Calculated properties

r2SCAN predicts that Ag3GeF6 in Pnnm has a ⟨V_Bader⟩(Ag) of 19.0 Å3, a ⟨V_Bader⟩(Ge) of 5.5 Å3 and a ⟨V_Bader⟩(F) of 12.4 Å3.

r2SCAN predicts that LaRhCuZn in R3m has a density of states at the Fermi energy of 0.46 per eV per atom.

r²SCAN + spin-orbit coupling predicts that Ca₃Rb₄Br₁₀ in #139 has a valence-band spin splitting Δv of 0.00 meV, a VB spin-splitting coefficient α of 0.00 eV Å, an energy separation of the spin-split conduction bands of 0.00 meV and a coefficient α of the linear-in-k spin splitting in the conduction band of 0.00 eV Å.

r²SCAN+rVV10 gives Sn₂Cs₂Se₅ in #15 a mean energy of the filled selenium 4p states measured from the valence band edge of -1.50 eV.

r2SCAN gives CoNi2Al3 in P4/mmm a 3d-projected electron count per Co site in the occupied bands of 8.1, a normalized first moment of the occupied Co 3d projected density of states about EF of -1.98 eV, a 3d-projected electron count per Ni site in the occupied bands of 9.0, a normalized first moment of the occupied Ni 3d projected density of states about EF of -2.48 eV, a 3p-projected electron count per Al site in the occupied bands of 2.4 and a normalized first moment of the occupied Al 3p projected density of states about EF of -4.51 eV.

r2SCAN predicts that SrPdAgGa2 in P4/nmm has a color coordinate L* of 88, an a* coordinate in CIELAB color space of -2, a CIELAB yellow-blue coordinate b* of 12 and a C* of 12.

r2SCAN gives SrPtIn5 in P4/mmm a Drude plasma frequency of 5.42 eV, a Fermi velocity vF (rms) of 9.50 ×10⁵ m/s, a product of resistivity and mean free path of 16.9 ×10⁻¹⁶ Ω m², a lowest plasma frequency ωp of 5.00 eV, a largest principal value of ωp of 5.62 eV and a product of bulk resistivity and mean free path (ρ0λ) along the optimal axis of 15.7 ×10⁻¹⁶ Ω m².

r²SCAN+U predicts that FePaF6 in Immm has a distance to the convex hull of 65 meV atom⁻¹, a mass density of 4.28 g/cm^3 and a SOC-corrected formation energy of -3.497 eV atom⁻¹.

r2SCAN gives TiFeSr₂O₆ in #123 a mean atomic spin moment of iron including its induced spin density of 3.92 μ_B.

r2SCAN predicts that Au₄AgPtPd₂ in #123 has an average Bader charge of Pd of 0.07 e, an average Bader charge of Pt of -0.15 e, an average Bader charge of Ag of 0.28 e and an average Bader charge of Au of -0.07 e.

r2SCAN predicts that MoW₆Ta in #123 has a 5d-projected electron count per Ta site in the occupied bands of 4.0, a normalized first moment of the occupied Ta 5d projected density of states about EF of -2.79 eV, a 5d-projected electron count per W site in the occupied bands of 4.9, a normalized first moment of the occupied W 5d projected density of states about EF of -2.94 eV, a 4d-projected electron count per Mo site in the occupied bands of 5.2 and a normalized first moment of the occupied Mo 4d projected density of states about EF of -3.01 eV.

r2SCAN predicts that NpLa₃P₂N₈ in #164 has a 5d-projected electron count per La site in the occupied bands of 1.3, a mean energy of the filled lanthanum 5d states measured from the valence band edge of -3.51 eV, a 4f-projected electron count per La site in the occupied bands of 0.2, a mean energy of the filled lanthanum 4f states measured from the valence band edge of -2.50 eV, a 6d-projected electron count per Np site in the occupied bands of 1.9 and a mean energy of the filled neptunium 6d states measured from the valence band edge of -5.02 eV.

r2SCAN gives ZrMgSc₆ in #123 a Sc 3d projected DOS at the Fermi level (states/eV per Sc atom) of 1.27 and a Zr 4d projected DOS at the Fermi level (states/eV per Zr atom) of 1.36.

r2SCAN gives Ca2Ir2In in Immm a bulk modulus B0 of 90 GPa.

r2SCAN predicts that Sr4Au2In5 in P2/m has a NN Au–Au separation of 2.92 angstrom, a closest Au–In contact distance of 3.03 angstrom, a NN In–In separation of 3.03 angstrom and a closest Sr–Au contact distance of 3.19 angstrom.

r²SCAN+U gives Mn₄LaSr₃O₁₀ in #6 a bulk modulus B0 of 116 GPa.